{"formula": "LiGe₄P₃", "sg": "Amm2, #38", "xc": "r²SCAN", "magnetic moment per atom [μB/atom]": 0.00}
{"formula": "LaNi₂Ge", "sg": "P6₃/mmc, #194", "xc": "r²SCAN", "K0 [GPa]": 104}
{"formula": "LiAg₂I₃", "sg": "Cmme, #67", "xc": "HSE06", "calculated energy band gap [eV]": 3.00}
{"formula": "BaNiOF2", "sg": "P4/mmm", "xc": "r2SCAN+U", "heat of formation [eV per atom]": -2.80}
{"formula": "CsNi(CN)₃", "sg": "C2, #5", "xc": "r²SCAN", "density [g/cm3]": 2.50, "energy above the convex hull of competing phases [meV/atom]": 137, "E_coh [eV per atom]": 5.37}
{"formula": "Er₃Pd₂Al₃Si", "sg": "P6̄2m, #189", "xc": "GGA-PBE", "volume [A^3/atom]": 19.7}
{"formula": "Mo₂O₃", "sg": "R3̄c, #167", "case": "element: Mo", "xc": "PBEsol+U+V (U and V by linear response)", "largest magnetic moment on any atom calculated with PBEsol+U+V [μ_B]": 1.69}
{"formula": "K₂AgNiF₆", "sg": "P4/mbm, #127", "xc": "r2SCAN+U", "volume [A^3/atom]": 14.3}
{"formula": "NdRh₆PbB₂", "sg": "Fm3̄m, #225", "xc": "r²SCAN", "volume [A^3/atom]": 14.8}
{"formula": "Cs₂Cu₂TiSe₄", "sg": "P4₂/mcm, #132", "xc": "HSEsol", "calculated energy band gap [eV]": 2.17}
{"formula": "Co15Ni8B6", "sg": "Fm-3m", "xc": "r²SCAN", "heat of formation [eV per atom]": -0.13}
{"formula": "CsRbZrF₆", "sg": "R3, #146", "xc": "r²SCAN", "electronic dielectric permittivity εel (r2SCAN meta-GGA)": 1.91}
{"formula": "CrVWO₆", "sg": "P4₂nm, #102", "xc": "r2SCAN+rVV10", "volume [A^3/atom]": 10.3}
{"formula": "BiCdO₂I", "sg": "C2/m, #12", "xc": "GGA-PBE", "density [g/cm3]": 7.29, "energy above the convex hull of competing phases [meV/atom]": 30, "E_coh [eV per atom]": 3.13}
{"formula": "K2PbO3", "sg": "C2/m", "xc": "r2SCAN+rVV10", "magnetic moment per atom [μB/atom]": 0.00}
{"formula": "LiBiO₂", "sg": "Fdd2, #43", "xc": "HSE06", "calculated direct band gap [eV]": 2.23}
{"formula": "CsScS₂", "sg": "I4̄2d, #122", "xc": "r2SCAN+rVV10", "magnetic moment per atom [μB/atom]": 0.00}
{"formula": "A15 Nb3Al", "sg": "Pm-3n", "xc": "GGA-PBE", "density [g/cm3]": 7.24, "E_coh [eV per atom]": 6.28, "D(EF) [per eV per atom]": 1.75, "measured": "density = 7.2 g/cm³"}
{"formula": "Co3SnN", "sg": "Pm-3m", "xc": "r²SCAN", "maximum local moment m_max [μ_B]": 1.14, "magnetic polarization J [T]": 0.74, "absolute DOS spin polarization at EF [%]": 14, "lowest energy among non-FM spin configurations, referenced to FM [meV per magnetic atom]": 34}
{"formula": "AcCl₂F", "sg": "P6₃/mmc, #194", "xc": "r2SCAN+rVV10", "heat of formation [eV per atom]": -3.48}
{"formula": "Cs₂U₃Si₂O₁₃", "sg": "R3̄m, #166", "xc": "r²SCAN", "remark": "the magnetic order is undecided", "maximum local moment m_max [μ_B]": 0.87, "magnetic polarization J [T]": 0.07, "lowest energy among non-FM spin configurations, referenced to FM [meV per magnetic atom]": 0.0}
{"formula": "Ce₃U₂O₁₀", "sg": "C2/m, #12", "xc": "r2SCAN+U", "volume [A^3/atom]": 13.6}
{"formula": "Mn₃Sb₂As", "sg": "P6₃/mmc, #194", "xc": "r²SCAN", "maximum local moment m_max [μ_B]": 3.88, "magnetic polarization J [T]": 1.07, "absolute DOS spin polarization at EF [%]": 10, "lowest energy among non-FM spin configurations, referenced to FM [meV per magnetic atom]": 7}
{"formula": "BaGa₂Ge₄", "sg": "C2/m, #12", "xc": "GGA-PBEsol", "heat of formation [eV per atom]": -0.22}
{"formula": "NaSnC3", "sg": "P-3m1", "xc": "r2SCAN+rVV10", "density [g/cm3]": 3.51, "E_coh [eV per atom]": 5.61, "D(EF) [per eV per atom]": 0.139}
{"formula": "ThAl₃", "sg": "Pm3̄m, #221", "xc": "r²SCAN", "magnetic moment per atom [μB/atom]": 0.00}
{"formula": "LiCuSe", "sg": "P4₂/mmc, #131", "xc": "HSE06", "calculated direct band gap [eV]": 1.23, "density [g/cm3]": 4.92}
{"formula": "YbO", "sg": "Fm3̄m, #225", "xc": "r²SCAN", "magnetic moment per atom [μB/atom]": 0.00}
{"formula": "BaFeCrF₇", "sg": "C2, #5", "xc": "r²SCAN", "magnetic moment per atom [μB/atom]": 0.00}
{"formula": "Ag3VO4", "sg": "I-42m", "xc": "r²SCAN", "density [g/cm3]": 6.00, "energy above the convex hull of competing phases [meV/atom]": 37, "E_coh [eV per atom]": 4.29}
{"formula": "BaGa₂GeSe₆", "sg": "P1, #1", "xc": "G0W0@r2SCAN", "lowest direct r2SCAN+G0W0 bandgap [eV]": 3.25, "difference between the direct and fundamental band gaps (G0W0 from r2SCAN) [eV]": 0.05, "measured": "BaGa2GeSe6 (trigonal, R3): band gap = 2.22 eV"}
{"formula": "CsLi₂BS₃", "sg": "Pnma, #62", "xc": "G0W0 with the Bethe-Salpeter equation (from r2SCAN)", "lowest direct excitonic transition energy from G₀W₀ and the Bethe–Salpeter equation [eV]": 3.97, "calculated electron–hole binding energy counted in the optical gap E_opt [eV]": 1.48}